intermetallic CuSn5 in Cmmm, No. 65, at the lattice parameters of AgSn5; hybrid DFT (HSE06) (remark: doubtful: it relaxed to a cell whose proportions differ from the given one's by over 8%); N(E) within ~0.2 eV of E_F: 0.446 states/eV per atom
BaVNiP2 in I-4m2; TM; N(E) within ~0.2 eV of E_F: 0.396 states/eV per atom; spin polarization around the Fermi energy: 61.29 %; largest local spin magnetic moment μ_spin: 1.087 μ_B
intermetallic ZrCu2Ga in P4/mmm, No. 123; DFT-PBEsol; N(E) within ~0.2 eV of E_F: 0.833 states/eV per atom; mean Fermi speed: 3.759 10⁵ m/s; modulus of rigidity (Hill average): 46.22 GPa; Hill Young's modulus E_H: 124.0 GPa; elastic modulus C11: 172.0 GPa; elastic modulus C12: 112.6 GPa
Ga2PN in P4/mmm, No. 123, (001) biaxial strain, ε = -2.4%; DFT (r2SCAN); N(E) within ~0.2 eV of E_F: 0.337 states/eV per atom; mean Fermi speed: 5.777 10⁵ m/s; strain-induced change in total energy: 14.28 meV per atom; average of the two in-plane principal stresses (tension taken as positive): -7.395 GPa